Calculated properties

Formula	Symmetry	Case	Theory	Remark	Substitutional energy [eV]
ordered In1.5Ga0.5S2Te	Cm	As dopant on a S site (As(S)) (site 4 of 4), 1 out of 12	optB88-vdW	doubtful: it includes the strain energy of another functional's geometry	1.51